First-principles data

At the r2SCAN meta-GGA level, TiWSn$_2$ (P4/n) shows a cell volume per atom of 21.6 Å^3/atom.
According to r2SCAN meta-GGA, LiCo$_2$Ge (Fm$\bar{3}$m) has an enthalpy of formation of -0.07 eV atom⁻¹.
According to r²SCAN+rVV10, WSbO$_5$ (I$\bar{4}$m2) has an enthalpy of formation of -1.79 eV atom⁻¹.
According to r²SCAN+rVV10, V$_2$OF$_2$ (P$\bar{3}$m1) has a net magnetic moment μ of 0.00 μB per atom.
At the r2SCAN meta-GGA level, the (010) V$_4$Rh surface (C2/m) shows a surface energy γ of 2.81 J m-2.
At the r²SCAN+U level, CaLa$_3$Mn$_2$TiNbO$_{12}$ (P2$_1$) shows a density ρ of 5.83 g/cm^3 and a decomposition energy (negative if stable) of 0 meV/atom.
At the r²SCAN+U level, liebenbergite (nickel orthosilicate) shows a density ρ of 4.89 g/cm^3. Measurements on Ni2SiO4 (Pnma) find a density of 4.921 g/cm³ (olivine, from X-ray cell).
At the r²SCAN+rVV10 level, YAu$_2$InSe$_5$ (P2$_1$/m) shows an enthalpy of formation of -0.81 eV atom⁻¹.
According to r2SCAN meta-GGA, MnTh$_2$N$_4$ (I4/mmm) has a maximum local magnetic moment of 2.28 μB, a saturation magnetization of 0.00 T and an energy gain of the FM state over the most stable alternative spin configuration of -208 meV per magnetic atom.
According to G0W0@HSE06 with spin-orbit coupling, In$_3$GaSb$_4$ (I$\bar{4}$2m) has an E$_{inv}$ (G0W0, negative for inverted bands) of 0.20 eV, a G₀W₀ margin of the topological class of 0.20 eV and a persistent inversion energy in the single-shot GW approximation of 0.20 eV.
At the r2SCAN meta-GGA level, Ti$_6$VMn$_6$Fe$_2$Ga$_2$Si (C2/m) shows a net magnetic moment μ of 0.03 μB per atom.
At the r2SCAN meta-GGA level, LuYMgSnO$_6$ (P2$_1$) shows an enthalpy of formation of -3.08 eV atom⁻¹.
At the r2SCAN meta-GGA level, BaMnNi$_3$ZnGaGeAs (P4/nmm) shows an enthalpy of formation of -0.51 eV atom⁻¹.
At the r²SCAN+U+rVV10 level, MnPdF$_4$ (R$\bar{3}$) shows a density ρ of 5.41 g/cm^3 and a decomposition energy (negative if stable) of 24 meV/atom.
According to r2SCAN meta-GGA, Sn$_4$Si (P4$_1$) has a cell volume per atom of 31.6 Å^3/atom.
At the r2SCAN meta-GGA level, Cu$_4$Ti$_3$O$_8$ (R$\bar{3}$m) (element: Li) shows an average binding energy E$_b$ of Li inserted into the lattice voids of 2.86 eV, an average Li intercalation voltage of 2.86 V and a ΔV/V$_0$ on Li insertion of 0.6 %.